Computed values

- wurtzite aluminum nitride [P63mc, No. 186], W_Al, charge -1, spin 2, about Cs symmetry, nucleus: W with 4 N at 2.03 to 2.17 Å, part of the defect and with the most spin: HSE (remark: transition-metal guests' couplings missed their lab check; sensitive to the k-mesh; the orbital term is left out, and may be large; the isotropic part lacks core polarization; in a test radical the isotropic part was over 25% off the all-electron value) axial hyperfine parameter b for ¹⁸³W (with A∥ = a + 2b) -10.8 MHz
- theta-alumina [C2/m, No. 12], Hf_Al-N_O associate, charge -1, spin 1/2, on the Al site with 6 O at a mean 1.93 Å and the O site with 4 Al at a mean 1.93 Å, about Cs symmetry, nucleus: Hf with 1 N at 2.02 Å and 5 O at 2.04 to 2.29 Å, part of the defect and with the most spin: HSE (remark: hardly checked against measurements for such a metal; the orbital term is left out, and may be large; the isotropic part lacks core polarization) isotropic hyperfine coupling constant of ¹⁷⁷Hf 204 MHz, ¹⁷⁷Hf anisotropic hyperfine parameter b (A∥ = a + 2b) 9.67 MHz
- Pd adatom on W(100): transition-state theory on PBEsol with r2SCAN+rVV10's prefactor (remark: the same calculation in r2SCAN+rVV10 missed its lab check on barriers) rate constant k_hop(25 °C) per path, second easiest direction 0.0014 s⁻¹, rate constant k_hop(100 °C) per path, second easiest direction 1.5 s⁻¹, rate constant k_hop(250 °C) per path, second easiest direction 4500 s⁻¹, rate constant k_hop(400 °C) per path, second easiest direction 370000 s⁻¹
- MoF5 adsorbed on Mo(110) precovered with 10.7 NH per nm², 1.12 nm² cell: rev-vdW-DF2 (remark: this method missed its lab check on clean surfaces; the layer rearranges into a higher form than its reference, and a lower one may exist; an adsorbed state may be short-lived; it may split as it lands) surface binding energy of the adsorbate, Eb (negative if bound) -2.58 eV, adsorption energy relative to that on the clean surface (positive = destabilized) 1.42 eV
- dissociation of adsorbed Co(CH2CHCH2)(CO)3 into adsorbed Co(CH2CHCH)(CO)3 and H on Co/Si-terminated CoSi(100) with 20.5 preadsorbed Co atoms per nm², periodic surface cell of 1.56 square nanometres: harmonic transition-state theory on RPBE//rev-vdW-DF2 (remark: may include the slab's own magnetism; DFT didn't follow the whole path; may be too fast, as any rise to the separated fragments isn't counted) log10 of the reaction probability per gas-surface collision at 300 °C -1.9
- amorphous In-Ga-Zn oxide (In:Ga:Zn = 1:3:2), Ga atom (with a share of the trapped electrons; neighbours O at 1.87, 2.02 and 2.03 Å; nearest metal Zn at 2.43 Å; 2.48 Å from the defect) at interstitial H (charge -1; as a hydroxyl; nearest metals Ga at 2.5 Å, Zn at 2.5 Å, Zn at 2.6 Å, Ga at 2.7 Å and In at 2.9 Å): r²SCAN (remark: such values missed their lab check; a learned potential made the glass; metals trap two of the electrons, and in HSE06 such forms are almost never as stable as charge +1; includes a lasting rearrangement of the glass) ⁷¹Ga NMR quadrupolar coupling parameter C_Q -41.3 MHz, asymmetry parameter of the nuclear quadrupole interaction 0.08
- α-cristobalite SiO2(101) with 2.4 OSiMe3 and 2.4 OH per nm², S atom (in Cl2OS; bonded to O and 2 Cl, and to C of the surface) of reacted SOCl2 (turned into CH3Cl2OS (with CH3 from the slab, on Si)), coverage 0.61 per nm²: r2SCAN on r2SCAN+rVV10 geometries (remark: one of several forms of this termination; other products may be lower) Bader atomic charge q(S) in the electronic ground state 1.14 e
- titanium monosilicide (TiSi) [Pnma, No. 62], I_i, I on the Si site with the host atom pushed off it, p(HI) = p(H2) = 1 bar, assuming no compound formation: PBEsol on rescaled r2SCAN geometries (remark: not checked against measurements; the lowest interstitial has a host atom off its site, which may take a high barrier to reach; in the undisturbed crystal it would dissolve less, bind to vacancies much more strongly and perhaps move faster; the small cell strains the interstitial, raising its energy) common logarithm of the equilibrium I-to-host atom ratio in solid solution at 100 °C -106.9, common logarithm of the equilibrium I-to-host atom ratio in solid solution at 400 °C -61.6, common logarithm of the equilibrium I-to-host atom ratio in solid solution at 800 °C -40.5
- reaction Al(CH3CH(CH2)CH3)3* → Al(CH3CH(CH2)CH3)2* + CH3CH(CH2)CH3* on Al/Ni-terminated NiAl(110) precovered with 1.2 iPr-dad per nm², 1.64 nm² cell, iPr-dad: 1,4-diisopropyl-1,4-diazabutadiene: r2SCAN+rVV10//rev-vdW-DF2 (remark: the same calculation in rev-vdW-DF2 missed its lab check on clean surfaces' barriers) barrier height from the adsorbed reactant to the transition state 0.17 eV
- one Br atom on free-standing pristine graphene: rev-vdW-DF2 on r2SCAN+rVV10 geometries (remark: r2SCAN+rVV10 missed the one such barrier measured; bonds of the sheet break open; may not be converged; partly strain, at r2SCAN+rVV10's lattice constant) E(TS) − E(sheet) − E(free atom) for passage through the sheet 13.19 eV, energy relative to ½ Br2 at the transition state for passing through 14.43 eV
- Zn2SnO4 (P4122):Ta_Sn 12.5%, 1.5×10²¹ cm⁻³, periodically repeated neutral dopants, lattice constants fixed at the undoped r2SCAN values, no SOC: HSE06 on r2SCAN geometries (remark: this method missed its lab check) Drude effective mass in the c direction of the dopant-free host with the same number of electrons in rigid bands 0.449 mₑ, in-plane (⊥ c) electron optical mass for the rigid-band host at equal carrier concentration 0.457 mₑ
- α-AlF3(01-12) at its sixfold site, ligand transfer F* + TiCl4 → Cl* + TiFCl3, which hands Cl to a top Al atom (originally bonded to 6 F; already with 1 Cl in place of as many F), 1.92 nm² cell: ωB97M-V//r2SCAN+rVV10 (remark: not checked against measurements) adsorption energy of the reactant in the initial state, negative when bound -1.57 eV
- extra W atom in organosilicate glass (SiCOH) with one methyl group to three Si, in charge state +1, mean value across supercells: r2SCAN+rVV10 on r2SCAN geometries (remark: not checked against measurements; the glass is a bond-switching model; charge or spin leaves the guest in some cells; an electronic state is unsure; a lower path may be missing; a saddle is unconfirmed) diffusion barrier for 10 Å of travel starting at the global-minimum site 2.97 eV
- gas-phase dissociation Sc(OH)(OEt)2⁻ → Sc(OEt)2 + OH⁻: ωB97M-V//ωB97X-D3(BJ) (remark: not checked against measurements) dissociation energy (T = 0 K) 3.87 eV
- amorphous In-Zn oxide (In:Zn = 2:1), O atom (bonded to 2 In and 2 Zn at 1.97 to 2.18 Å), defect-free, quenched sample 6: HSE06 on r2SCAN geometries (remark: such values missed their lab check; a learned potential made the glass) C_Q (e²qQ/h) of ¹⁷O -2.53 MHz
- Si-C bond scission of SiF3-C2H5 by water in aqueous solution (cluster model of an as-made or plasma-exposed low-k film), 3 additional explicit water molecules, pure water, associative mechanism: PBE0-D3(BJ)/SMD//B3LYP-D4 (remark: this method missed its lab check) Gibbs energy of activation at 25 °C taken as the largest increase from the reactants or any preceding minimum 144.0 kJ mol⁻¹, common logarithm of the transition-state theory (TST) rate per bond per second in pure water at 25 °C -12.4
- a shorted capacitor of polar (Pca21) Hf0.5Zr0.5O2 (001) between O-ended IrO2(100) electrodes, 8 cation planes thick, ordered alloy, rutile IrO2 strained to fit the film, abrupt single-domain model, polarization counted from cubic fluorite, with 1/2 O added and 1/2 H added for each outermost cation at its top interface, polarized away from the top interface: r2SCAN+rVV10 (remark: not checked against measurements) out-of-plane polarization Pz of the film's central structure, evaluated at zero field with cubic fluorite as the reference 31.8 μC cm⁻², electric displacement at the centre of the film 26.2 μC cm⁻², out-of-plane strain ε33 at the film's midplane (reference: bulk at the same in-plane lattice) 0.6 %, mean cation–anion relative polar displacement along the plane normal in the bulk 0.29 Å
- silicon carbide (SiC) [P63mc, No. 186], Al substituting for Si at the C-core vacancy-type Frank partial dislocation, 4H, 1/4[0001] Burgers vector, ⟨11-20⟩ line, (0001) fault, lowest core configuration found, one defect per 12.3 Å of dislocation line: r²SCAN (remark: this method missed its lab check in Si) binding energy to the dislocation in charge state -1 (positive = attractive) 0.81 eV
- the product complex of the gas-phase reaction Al(CH3CH(CH3)O)(CH3)2 + Si(NH2)(OSiH3)3 → Al(CH3CH(CH3)O)(CH3)(NH2) + Si(CH3)(OSiH3)3, singlet; second reactant: a molecular model of an amino group on oxide; surface modeled: silicon oxynitride: PBE0-D3(BJ)//ωB97X-D3(BJ) (remark: not checked against measurements) enthalpy change from the free reactants at 298 K -128.0 kJ mol⁻¹
- transition structure for formation of Sn(CH3)4 and Al(CH3)2Cl via gas-phase ligand exchange of Sn(CH3)3Cl with Al(CH3)3, S = 0 pathway: ωB97X-D3(BJ) r(Al–Cl) for the bond being formed 2.27 Å, Mayer's bond order for the nascent aluminum-chlorine bond 0.66
- In-site-doped InAs (F-43m) with 2.8×10²⁰ B atoms per cm³ (1.56% of that sublattice), periodic dopant array, charge state q = 0, cell fixed to the undoped r2SCAN+rVV10 lattice, no SOC: LAK on r2SCAN geometries (remark: not checked against measurements) ratio of doped to pristine conduction band velocity where EF would lie with one electron per dopant, corrected for the array's zone folding 0.98, fraction of spectral weight remaining in the unfolded conduction band at the one-electron-per-dopant filling level 89 %, boron admixture in the conduction band at the level reached if each dopant gave one electron 2.8 %, wavefunction weight of the undoped conduction band on the replaced atom, at the nominal Fermi level for one electron per impurity atom 0.9 %
- fluorinated monoclinic HfO2(-111), with 18.3 F per nm², surface Hf atom (bonded to 5 F and 3 O, and to N of the adsorbate; 1.6 Å below the adsorbate-free surface's top heavy atom) beside intact adsorbed N2H4, coverage 0.76 per nm²: HSE06 ΔSCF on r2SCAN+rVV10 geometries (remark: its lab check passed, but had no case like this; the surface is metastable, as it has a lower form; a bond of the surface opens; less sure for a transition metal in a compound) Hf 4f7/2 core-level shift with respect to the substrate line 1.05 eV
- O dangling bond (backed by one Ge) with F in place of the O near the interface of GeO2 on Ge(001) (model 2), 4.3 Å into the a-GeO2 from interface 2: r²SCAN (remark: one site in one model; not checked against measurements) energy of the passivation reaction with F2 and O2 molecules as atom reservoirs, Fermi level at the mid-gap of Ge, exothermic < 0 -2.07 eV
- O interstitial near the SiO2/4H-SiC(1-100) interface, 0.1 Å from interface 2 in a-SiO2, bonded to 3 Si for q = +2 and to 2 Si for q = -2: HISS (remark: one site in one model; a metastable level in HSE06; its rebonding leaves an atom further out short of a bond; its depth differs with its charge; the same calculation in HSE06 missed its lab check) (-1/-2) charge transition level above the VBM of 4H-SiC 3.27 eV
- an O vacancy near the interface of orthorhombic HfO2(100) on amorphous SiO2, 1.9 Å into the amorphous SiO2 from interface 1, at a site bonded to 2 Si: HSE (remark: one site in one model; a metastable level; this method missed its lab check) trap energy above the o-HfO2 valence band maximum, +1/0 transition 0.45 eV, depth of the (+1/0) trap level below the conduction band edge of orthorhombic HfO2 5.58 eV, thermodynamic transition level ε(+1/0) relative to the valence band maximum of amorphous SiO2 0.98 eV, EC − Et (+1/0, a-SiO2) 6.49 eV
- the aqueous cleavage of the Si-Ge bond of SiH2F-GeH3 (a cluster model of SiGe) by F⁻, 3 further explicit waters, etchant at 1 mol/L, associative path: B3LYP-D4/C-PCM (remark: this method missed its lab check; ωB97M-V's barriers for Ge and SiGe are far above those from measured etch rates) Gibbs free energy increase at 25 °C between the two points that define the ωB97M-V barrier 46.7 kJ mol⁻¹
- platinum dialuminide (PtAl2) [Fm-3m, No. 225], Ar_i, minimum-energy configuration, Ar_Pt plus kicked-out Pt, Ar coordination 8 Al + 1 Pt, off-lattice host Pt: r²SCAN Ar LVM energy (lowest of 3 modes, fixed host) 14 meV, intermediate ħω of the three localized Ar modes in a rigid host lattice 14 meV, highest vibrational mode energy ħω of Ar (host atoms fixed) 21 meV
- cyclo[CCCHCH(O)CHCH]* on Ir(100): rev-vdW-DF2 (remark: this method missed its lab check) formation energy (gas-phase references: H2O, CH4, H2) 5.92 eV
- HZO (HfZrO4) [P21, No. 4], Sr_Zr, ordered alloy, chemical potentials referenced to the elemental phases: rev-vdW-DF2 with HSE06 band edges (remark: not checked against measurements) formation energy (EF = Eg/2) 3.64 eV, favored charge state for the Fermi level at the gap center -2 e
- cubic diamond (carbon), B_C-O_C associate, charge -2, C1 symmetry, atom: the defect's B, with 1 O and 3 C as neighbours: PBEsol at r2SCAN's lattice largest wavenumber from the one-atom partial Hessian (rest of the lattice frozen) 1009 1/cm
- solid Yb(C11H21Si2)3 (C11H21Si2 has SMILES C[Si](C)(C)c1cc[c-]([Si](C)(C)C)c1), molecular crystal, space group P21/c, Z = 4 in the primitive cell: r2SCAN-D4//rev-vdW-DF2 (remark: the same calculation in rev-vdW-DF2 missed its lab check on differences between like compounds) ΔE_sub (static, no vibrations) 154.8 kJ mol⁻¹, ΔH_subl at 298 K (est., static energy less 2RT) 149.9 kJ mol⁻¹, DFT-D4 dispersion term in the electronic sublimation energy 122.1 kJ mol⁻¹
- clean RuAl(110) surface, surface Ru atom (bonded to H, 6 Al and 4 Ru, and to C and Pt of the adsorbate; 0.3 Å above the adsorbate-free surface's top heavy atom) beside intact adsorbed Pt(MeCp)Me3, surface concentration Γ = 1.00 nm⁻²: RPBE ΔSCF on r2SCAN+rVV10 geometries (remark: its lab check passed, but had no case like this; partly dissociated, with a bond stretched by over 18%; its calibration, in a metal, may not carry over; at best metastable, as a reacted form is lower) Ru 3d5/2 core-level binding energy (CLBE, Fermi-level reference, aligned to one measured peak) 279.04 eV